{"compound": "Zn2InGaO5", "space_group": "P63/mmc", "method": "DFT-HSE06", "high-frequency dielectric constant ε∞": 3.74, "RI": 1.93, "n_max − n_min": 0.010, "sub-gap reflectivity R": 0.101, "αe [Å³ per formula unit]": 12.0}
{"compound": "Ca2NF", "space_group": "Fd-3m", "method": "DFT-r2SCAN", "high-frequency dielectric constant ε∞": 4.03, "lattice contribution to the permittivity ε_latt": 12.9, "RI": 2.01, "n_max − n_min": 0.000, "sub-gap reflectivity R": 0.112, "αe [Å³ per formula unit]": 7.35}
{"compound": "Ag2SnSeS2", "space_group": "Cmc2_1", "method": "r2SCAN and r2SCAN+rVV10", "high-frequency dielectric constant ε∞": 8.67, "lattice contribution to the permittivity ε_latt": 2.96, "RI": 2.94, "n_max − n_min": 0.286, "sub-gap reflectivity R": 0.243, "αe [Å³ per formula unit]": 25.9}
{"compound": "MnOSe", "space_group": "Pnma", "method": "DFT-HSE06", "high-frequency dielectric constant ε∞": 11.4, "RI": 3.37, "n_max − n_min": 1.698, "sub-gap reflectivity R": 0.295, "αe [Å³ per formula unit]": 8.68}
{"compound": "Mo2TeSe3", "space_group": "P3m1", "method": "r2SCAN and r2SCAN+rVV10", "high-frequency dielectric constant ε∞": 13.8, "lattice contribution to the permittivity ε_latt": 0.59, "RI": 3.72, "n_max − n_min": 1.428, "sub-gap reflectivity R": 0.332, "αe [Å³ per formula unit]": 25.3}
{"compound": "Sr2ZnAsP", "space_group": "Cmc2_1", "method": "r2SCAN and r2SCAN+rVV10", "high-frequency dielectric constant ε∞": 8.70, "lattice contribution to the permittivity ε_latt": 7.55, "RI": 2.95, "n_max − n_min": 0.088, "sub-gap reflectivity R": 0.244, "αe [Å³ per formula unit]": 22.2}
{"compound": "Ca2Nb2O7", "space_group": "P-1", "method": "DFT-HSE06", "high-frequency dielectric constant ε∞": 3.31, "RI": 1.82, "n_max − n_min": 0.108, "sub-gap reflectivity R": 0.085, "αe [Å³ per formula unit]": 16.9, "expt.": "Ca2Nb2O7 (P21): refractive index 1.97 (single crystal, least principal value)"}
{"compound": "Ba3Sc2O5Te", "space_group": "P4/mmm", "method": "DFT-HSE06", "high-frequency dielectric constant ε∞": 4.67, "RI": 2.16, "n_max − n_min": 0.004, "sub-gap reflectivity R": 0.135, "αe [Å³ per formula unit]": 27.6}